DFT results

| compound | system | theory | remark | IR intensity gained per cell (single-line equivalent at equal height) [km/mol] |
|---|---|---|---|---|
| adsorbate-free α-Al2O3(0001) | gain peak (mostly the antisymmetric C-H stretch of CH3 bonded to N) in the infrared difference spectrum (after less before, reacting groups only, field normal to the surface, 20 cm-1 line width) of the step SiMe2(NMe2)2 → SiMe2(NMe2)* + NMe2*, cell area 1.4 nm² | r²SCAN+rVV10 | not checked against measurements; other bonds also changed, which the equation doesn't show; the product may have lower forms | 10 |